First-principles data

Task: estimate the rev-vdW-DF2 result for the band of the Si-O stretch of OH bonded to Si (mixed with the bend of OH bonded to Si; motion of the slab's own bonds; 5 modes per cell) at the reacting site before the step O-H* + Ir(EtCp)(cod) → O-Ir(cod)* + EtCpH (cod = 1,5-cyclooctadiene) on hydroxylated (101) face of α-cristobalite SiO₂ with 4.9 OH nm⁻² present as single silanols (simulation cell of 1.6 nm²) (remark: such values missed their lab check in r2SCAN+rVV10).
Answer: intensity-weighted band centre (harmonic) 894 1/cm